Calculated properties

[GGA-PBEsol] BaMg2Au (space group R3m): average DOS within approximately ±0.4 eV of the Fermi level = 0.711 states/eV per atom
[GGA-PBEsol] beta-diniobium carbide, B_C defect (site 1 of 2), 16.7% B substitution: average DOS within approximately ±0.4 eV of the Fermi level = 0.552 states/eV per atom
[r²SCAN] V7Rh (space group I4/mmm), Zr_V defect (next to 1 Rh and 13 V), substituted fraction x = 1/28: average DOS within approximately ±0.4 eV of the Fermi level = 1.016 states/eV per atom
[HSE] Sc3GeN2 (space group P6_3/mmc), C_N defect, substituted fraction x = 1/12: average DOS within approximately ±0.4 eV of the Fermi level = 0.179 states/eV per atom
[WC] Rh2NiGa3 (space group P4/mmm), neutral v_Rh defect, 24-atom supercell: average DOS within approximately ±0.4 eV of the Fermi level = 0.460 states/eV per atom
[r2SCAN+SOC] Y2Au (space group Pnma), Pd_Au defect, substituted fraction x = 1/8: average DOS within approximately ±0.4 eV of the Fermi level = 0.798 states/eV per atom
[r2SCAN+D3(BJ)] Zr4AuAs (space group P4/mcc), Nb substituting for Zr, 1 in 16: average DOS within approximately ±0.4 eV of the Fermi level = 0.701 states/eV per atom
[optB88-vdW] rocksalt lanthanum antimonide (space group Fm-3m), neutral H_i defect, 32-atom supercell: average DOS within approximately ±0.4 eV of the Fermi level = 0.319 states/eV per atom
[rVV10] Mo3ReS4Se4 (space group Imm2), Sc_Mo defect (next to 4 S and 2 Se), substituted fraction x = 1/6 (remark: doubtful: the average over energy may be far from the value at the Fermi level itself, and can even change the other way): average DOS within approximately ±0.4 eV of the Fermi level = 0.234 states/eV per atom
[r²SCAN] Ba2Mg5Ag5 (space group Pmmm): average DOS within approximately ±0.4 eV of the Fermi level = 0.513 states/eV per atom
[HSE03] CsCl-type ruthenium monosilicide (space group Pm-3m), Li_Ru defect, substituted fraction x = 1/16: average DOS within approximately ±0.4 eV of the Fermi level = 0.166 states/eV per atom
[HSE] TaNb5As3P3 (space group Imm2), neutral P_As defect (site 3 of 3), 48-atom supercell: average DOS within approximately ±0.4 eV of the Fermi level = 0.158 states/eV per atom
[GGA-PBEsol] La2Pd3AgGe4 (space group P-4m2): average DOS within approximately ±0.4 eV of the Fermi level = 0.487 states/eV per atom
[r²SCAN] MgRh4NiIn2 (space group P4/mmm), neutral v_Rh defect, 32-atom supercell: average DOS within approximately ±0.4 eV of the Fermi level = 0.496 states/eV per atom, spin polarization near the Fermi level = -32.74 %, net spin magnetization integrated over the cell = 7.428 Bohr magnetons, largest atomic spin magnetic moment = 1.128 Bohr magnetons
[LAK] Pt2B (space group Fddd), neutral Pt_i defect, 24-atom supercell: average DOS within approximately ±0.4 eV of the Fermi level = 0.344 states/eV per atom
[rSCAN] Zr3O (space group R-3c), H substituting for O, 1 in 8: average DOS within approximately ±0.4 eV of the Fermi level = 0.574 states/eV per atom
[GGA-PBEsol] A15 Cr3Rh (space group Pm-3n), Fe_Rh defect, substituted fraction x = 1/8: average DOS within approximately ±0.4 eV of the Fermi level = 1.367 states/eV per atom, spin polarization near the Fermi level = 2.26 %, net spin magnetization integrated over the cell = 2.968 Bohr magnetons, largest atomic spin magnetic moment = 1.338 Bohr magnetons
[MS-B86bl] Sc4O (space group Pm-3m): average DOS within approximately ±0.4 eV of the Fermi level = 1.393 states/eV per atom
[GGA-PBEsol] Ta2NbW3C6 (space group Cm), neutral v_W defect (site 2 of 3), 24-atom supercell: average DOS within approximately ±0.4 eV of the Fermi level = 0.425 states/eV per atom
[optB88-vdW] La2Rh2In3 (space group C2/m): average DOS within approximately ±0.4 eV of the Fermi level = 0.681 states/eV per atom
[r2SCAN+SOC] MgY2CoC (space group P4/mmm), Mn_Co defect, substituted fraction x = 1/6: average DOS within approximately ±0.4 eV of the Fermi level = 0.507 states/eV per atom
[r2SCAN+D3(BJ)] LaAg2O4 (space group I4_1/a), neutral O_i defect, 28-atom supercell: average DOS within approximately ±0.4 eV of the Fermi level = 0.390 states/eV per atom
[r2SCAN+rVV10] WNi3 (space group Pm-3n), Pt_Ni defect, 4.17% Pt substitution: average DOS within approximately ±0.4 eV of the Fermi level = 0.377 states/eV per atom
[LDA] Sc3Co2Zn3 (space group P-62m): average DOS within approximately ±0.4 eV of the Fermi level = 0.808 states/eV per atom